First-principles data

crystal  symmetry  system  theory  remark  result  observed
YInGaN3  #44  -  HSE06@PBE  -  calculated band gap Eg 1.63 eV  -
Ga8TeSe7  #156  under biaxial strain of -1.6% in the (0001) plane  PBE+D3(BJ)  -  orientationally averaged effective hole mass (harmonic average) 0.266 m0; strain energy Es 4.723 meV per atom; average in-plane stress (σxx + σyy)/2 (tensile > 0) -1.821 GPa  -
PbLi2Sn  Fm-3m  -  DFT-PBE  without LO-TO splitting  highest optical phonon frequency at Γ 254 1/cm  -
Ga3AlAs4  #121  uniaxial strain ∥ [100]: +2%  MACE-MPA-0 (machine-learned potential)  without LO-TO splitting  highest optical phonon frequency at Γ 326 1/cm  -
demicheleite-(Br) (BiSBr)  #62  under biaxial strain of -1.5% in the (100) plane  PBE+D3(BJ)  doubtful  effective mass of electrons 0.37 m0  -
InGa2ScN4  #156  uniaxial strain ∥ [0001]: -1%  DFT-PBEsol  -  average volume per atom 13.0 Å^3/atom  -
CuZnH2  #123  -  DFT-PBEsol  -  ΔHf 0.48 eV/atom  -
Ga2Al2SbAs3  P-4m2  -  DFT-PBE  -  orientationally averaged effective hole mass (harmonic average) 0.109 m0  -
Mn2CoSn3O9  #15  -  DFT-r2SCAN  -  maximum spin magnetic moment on a single atom 4.510 Bohr magnetons  -
Ta2Nb2AsP3  Pmm2  -1.2% uniaxial strain along [100]  r2SCAN+rVV10  -  calculated band gap Eg 0.00 eV  -
Au  -  -  optB88-vdW  -  elastic stiffness coefficient c44 24.69 GPa  C44 = 42 GPa (cubic, single crystal, 296.5 K)
pyrochlore Lu2Sn2O7  -  -  DFT-r2SCAN  doubtful: it includes the strain energy of another functional's geometry  ΔHf -2.89 eV/atom  -
AuSe2NbO7  Cmcm  on the lattice of AgSe2NbO7  r2SCAN+D3(BJ)  -  average nearest-neighbour interatomic distance 1.818 Å; average nearest-neighbor distance at the 4-coordinate Au site 2.401 Å  -
SnSi5C6  #5  +2.4% (100) biaxial strain, out-of-plane dimension fixed  DFT-r2SCAN  -  orientationally averaged effective hole mass (harmonic average) 0.473 m0; strain energy Es 20.57 meV per atom; average in-plane stress (σxx + σyy)/2 (tensile > 0) 11.89 GPa  -
KNa2NiF5  #127  -  PBE+U  -  maximum spin magnetic moment on a single atom 1.780 Bohr magnetons  -
CdZn2O3  #8  uniaxial strain ∥ [010]: -1%  PW91  -  calculated band gap Eg 0.21 eV  -